SiH₃F* dissociation to SiH₂F* + H* at the (110) surface of tungsten / rev-vdW-DF2 (remark: this method missed its lab check; it probably has a faster way to split) / activation barrier from the adsorbed reactant: 0.04 eV / energy of the transition state relative to the gas-phase reactant: -2.68 eV